Computed values

- monoclinic Mg2GaAlIn2O8 (space group Cm): DFT-HSE06 median ħω of optical transitions 11.82 eV, excess enthalpy over a mechanical mixture of R3m Mg2GaAl3O8 and R3m Mg2GaIn3O8 42.55 meV atom⁻¹
- tetragonal Hg4SSeTe2 (space group I-42m), V(Hg)[0] center, 32-site supercell, all Δμ = 0 relative to the elemental phases: r²SCAN+D3(BJ) E_f 1.6 eV
- monoclinic BaV3O8 (space group P21/m), Mn(V) center (site 1 of 3), 1 out of 12: r²SCAN+rVV10 (remark: doubtful: it includes the strain energy of another functional's geometry) energy of substitution 4.1 eV
- HgSb2, (110) film, about 10 Å thick, with P for the outermost Sb: DFT-HSE06 WF 4.9 eV
- tetragonal Ta3W (space group P4/mmm): PET-MAD-S 1.6 (machine-learned potential) bulk modulus K 158 GPa
- orthorhombic Pd2SnP (space group Pnma), As(P) center, 1 out of 8: DFT-HSE06 (remark: doubtful: it includes the strain energy of another functional's geometry) energy of substitution 0.0 eV
- rhombohedral Bi2Se3 (space group R-3m), Al substituting for Bi, 1 in 14: rVV10 energy of substitution -0.6 eV
- Co2Pd2Ni5 (space group C2/m): DFT-r2SCAN magnetic moment 0.9 μB per atom
- L21 ScPt2In(110) surface, slab thickness = 6.9 Å: BLYP (remark: doubtful) D(E) averaged from about 0.2 eV below to about 0.2 eV above EF 0.587 states/eV per atom
- cubic Ba4SO3 (space group P-43m): DFT-PBEsol conduction-band effective mass 0.39 m0
- VWFe2, thin film exposing the (110) face, roughly 8 Å in thickness, outermost Fe sites occupied by Ni: DFT-PBEsol average nearest-neighbor distance 2.372 angstrom, height difference Δz between the highest and lowest atoms 6.151 angstrom, separation between a replacement atom and the closest atom in the rest of the thin film 2.268 angstrom
- orthorhombic Sc5Ge3 (space group Fmmm), Zr(Sc) center (14-fold site), 1 out of 20: DFT-HSE06 D(E) averaged from about 0.4 eV below to about 0.4 eV above EF 0.691 states/eV per atom
- ZrTaW2C4 (space group P21/m), (010) surface, 7.8 Å film: DFT-r2SCAN average nearest-neighbor distance 2.073 angstrom, geometric slab thickness excluding atomic radii 6.452 angstrom, minimum atomic pair distance r_min 1.913 angstrom
- hexagonal AuGa(11-20) surface (space group P63/mmc), slab thickness = 5.8 Å: DFT-PBEsol D(E) averaged from about 0.2 eV below to about 0.2 eV above EF 0.477 states/eV per atom
- Y2Ru3Cu (space group R-3m): DFT-r2SCAN a 5.250 angstrom, c lattice constant 13.06 angstrom
- tetragonal Mg2LaPt2 (space group I4/mmm), Au(Pt) center, 1 out of 10: HISS D(E) averaged from about 0.4 eV below to about 0.4 eV above EF 0.388 states/eV per atom